[PBEsol (partly with r²SCAN force constants) + T-matrix and Boltzmann transport] zinc-blende AlSb, iron atom occupying an aluminum lattice site (Fe_Al), neutral charge state, spin moment 5 μB, defect density 1×10²⁰ cm⁻³ (remark: the same calculation in r2SCAN missed its lab check; leaves out scattering by the defect's spin or reorientation): lattice thermal conductivity at 200 K = 39.0 W/(m K), lattice thermal conductivity at 400 K = 20.6 W/(m K), lattice thermal conductivity at 600 K = 13.7 W/(m K)
[r²SCAN+rVV10//rev-vdW-DF2] reaction Ni(tmeda)Cl* + Al(C2H5)3Cl* → Ni(tmeda)(C2H5)Cl* + Al(C2H5)2Cl* on Al-terminated NiAl(100), tmeda: tetramethylethylenediamine (remark: this method puts whole depositions too far uphill; a bond is so stretched that an adsorbate may be little more than its pieces; a pose with a barely broken bond is lower): reaction energy (each species adsorbed separately) = 1.78 eV